HfO2 in Pca21, Y on Hf's site, net spin 1 μB at charge 0 and 0 μB at charge -1
functional: r2SCAN
remark: the same atoms are lower as another defect
mass-weighted displacement ΔQ between the charge states (0/-1): 2.65 amu^½ Å
largest displacement of an atom between the charge states (0/-1): 0.13 Å

V_O defect in amorphous InGaZnO4 generated with a cooling rate of 270 K/ps, 168-atom cell, configuration 5
functional: r2SCAN + transition-state theory
remark: a learned potential made the glass; not checked against measurements; corrected for the glass's own relaxation; a lower path may be missing
activation energy of the defect's diffusivity (charge +2, 100 to 400 °C): 0.90 eV
log10 of the diffusivity's Arrhenius prefactor in cm²/s (charge +2, 100 to 400 °C): -3.1

gas-phase protolysis Cu(Me-amd) + CH3OH → Cu(CH3O) + HMe-amd, HMe-amd: N,N'-dimethylacetamidine, Me-amd: N,N'-dimethylacetamidinate
functional: PW6B95-D3(BJ)//ωB97X-D3(BJ)
remark: the same calculation in ωB97M-V missed its lab check on transition metals' reaction enthalpies
reaction enthalpy at 298 K: 54.9 kJ/mol

Rh_2 on Si(100)-(2×1) fully terminated by H at one H per dimer atom, lowest-energy isomer located, incl. any surface reaction
functional: PBEsol
remark: the same calculation in r2SCAN+rVV10 missed its lab check; an atom lies within the surface; it reacts with the surface, and a lower structure may well be missing
binding energy per atom against isolated adatoms (positive if bound): 0.23 eV
energy per atom relative to the bulk metal: 0.45 eV
binding energy per atom against free atoms (positive if bound): 6.22 eV

amorphous In-Ga-Zn-O (In:Ga:Zn = 1:3:2), Zn atom (neighbours O at 1.90, 2.01, 2.08 and 2.20 Å; nearest metal Zn at 3.04 Å; 3.81 Å from the defect) at an O vacancy (charge +2; the missing O was bonded to 3 Ga; nearest metals Ga at 1.7 Å, Ga at 1.9 Å, Zn at 3.1 Å, Zn at 3.3 Å and Ga at 3.4 Å)
functional: r2SCAN
remark: not checked against measurements; a learned potential made the glass; includes a lasting rearrangement of the glass; without the cell's charged background, about 0.2 eV higher per unit of positive charge; with the core hole its sign may differ
initial-state Zn 1s binding-energy shift (relative to its element's mean in the defect-free film): 0.71 eV
initial-state Zn 1s binding-energy shift (relative to the same atom without the defect): 0.86 eV

the reaction AlH(iPr-amd)* → AlH* + iPr-amd* on Al/Ni-terminated NiAl(110), iPr-amd: N,N'-diisopropylacetamidinate
functional: rev-vdW-DF2
remark: this method puts whole depositions too far uphill
reaction energy (each species adsorbed separately): 0.90 eV

rock-salt ZnO doped with 16.7 at.% Be (cation basis), fully relaxed, single Zn40Be8O48 SQS
functional: r2SCAN+rVV10
remark: not checked against measurements
lattice constant a: 4.236 Å

4-layer stack of BN in Ab Bc Ab Ba stacking, registry given bottom first, anions in caps
functional: rev-vdW-DF2
remark: not checked against measurements
valence band maximum relative to the vacuum above: -6.040 eV
conduction band minimum relative to the vacuum above: -1.739 eV

(101) surface of α-cristobalite SiO2 with a single-silanol density of 4.9 nm⁻², Hf atom (in C6H18HfN3OZn; bonded to O and 3 N) of the adsorbed product of the step Zn-O-H* + Hf(NMe2)4 → Zn-O-Hf(NMe2)3* + HNMe2 (earlier: ZnMe2 binds at O-H and loses Me as CH4, then H2O replaces the grafted group's Me with OH, releasing CH4), at a coverage of 0.61/nm²
functional: PBEsol ΔSCF on r2SCAN+rVV10 geometries
remark: not checked against measurements; the product may have lower forms; less sure for a transition metal in a compound
core-level Hf 4f7/2 binding-energy shift (relative to Hf bonded to 4 N in gaseous Hf(NMe2)4): 0.85 eV

hydrogen impurity at the asymmetric Σ9 CSL boundary on (111)/(-1-15), tilted about [1-10], in fcc Cu, 1.00 nm² per solute atom
functional: RPBE
remark: only its sign in r2SCAN was checked against measurements
Rice-Wang change in the work of separation per solute atom (negative if embrittling) (solute at its most stable site on either fracture surface): -0.56 eV

the aqueous cleavage of the Si-H bond of SiHF2-H by HF2⁻, 3 further explicit waters, etchant at 1 mol/L, associative path
functional: B3LYP-D4/C-PCM
remark: this method missed its lab check
Gibbs energy rise at 25 °C (between the two points that set ωB97M-V's barrier): 50.5 kJ/mol

gaseous GeMeI3⁺, doublet, rearranged, cation of: triiodo(methyl)germane
functional: ωB97X-D3(BJ)
Ge-C distance: 1.922 Å
shortest Ge-I distance: 2.419 Å

alpha-quartz germanium(IV) oxide, ruthenium in an interstitial position
functional: r2SCAN with HSE06 band edges
remark: a lower state may be missing; a further charge may be stable
lowest stable charge: 0.00 e

4H-carborundum, pair made of beryllium at the silicon position and hydrogen in an interstitial position, cubic-like Si lattice site (k), N↑ − N↓ = 1 at charge 0 and 0 at charge -1 (moments in μB), local-minimum but not lowest-energy structure at charge -1
functional: DD-r2SCAN
mass-weighted displacement ΔQ between the charge states (0/-1): 0.88 amu^½ Å
largest displacement of an atom between the charge states (0/-1): 0.17 Å

amorphous In-Ga-Zn-O (In:Ga:Zn = 2:1:1), Ga atom (bonded to 4 O; 3.01 Å from the defect) at interstitial H (charge -1; as H on metal; nearest metals Zn at 1.7 Å, Zn at 1.7 Å, In at 2.5 Å, Ga at 3.0 Å and Zn at 3.2 Å)
functional: LAK on r2SCAN geometries
remark: such values missed their lab check; a learned potential made the glass; usually not the lowest form at this charge
quadrupole coupling C_Q of ⁷¹Ga: 24.8 MHz

Sr/Ta co-doped tetragonal ZrO2 (P42/nmc) with 3.12% Sr and 6.25% Ta on the cation sites, fully relaxed, single Zr29Ta2SrO64 SQS
functional: LDA
remark: not checked against measurements
shortest edge of the pseudocubic cell: 5.048 Å
middle edge of the pseudocubic cell: 5.049 Å
longest edge of the pseudocubic cell: 5.112 Å